First-principles data

DFT-PBEsol run on LiAgBi2Se4 (P2/m) finished: ΔH_f = -0.49 eV/atom
DFT-PBEsol run on CaCu2Se2 (P-3m1) finished: ΔH_f = -0.84 eV/atom
DFT-PBEsol run on ScAu2Ga7 (I4/mmm) finished: ΔH_f = -0.33 eV/atom
DFT-r2SCAN run on TiIr2Al5 (I4/mmm) finished: ΔH_f = -0.72 eV/atom
PET-OMat-S (machine-learned potential) run on Co2Al3Ni3 (Pm) finished: ΔH_f = -0.39 eV/atom
PET-OMat-S (machine-learned potential) run on La3LuNi4Sn2 (Amm2) finished: ΔH_f = -0.55 eV/atom
DFT-r2SCAN run on SnPb5SeTe5 (Cm) finished: ΔH_f = -0.49 eV/atom
DFT-r2SCAN run on TiVPd10 (C2/m) finished: ΔH_f = -0.37 eV/atom
DFT-r2SCAN run on LaAu2CuGa2 (P-3m1) (remark: doubtful: this method may have relaxed the cell to another structure than the given one) finished: ΔH_f = -0.54 eV/atom
r2SCAN+D3(BJ) run on TaMo3SSe7 (Pm) finished: ΔH_f = -0.83 eV/atom
MACE-MPA-0 (machine-learned potential) run on TiNi6Bi (P4/mmm) finished: ΔH_f = -0.16 eV/atom
DFT-PBEsol run on CdNi4Ga3 (R-3m) finished: ΔH_f = -0.30 eV/atom